formula  space group  system  method  magnetic moment (q = 0) [Bohr magnetons]  magnetic moment (q = -1) [Bohr magnetons]
diamond cubic Si  Fd-3m  Bi on Si's site next to Zn on Si's site  HSE06  1  0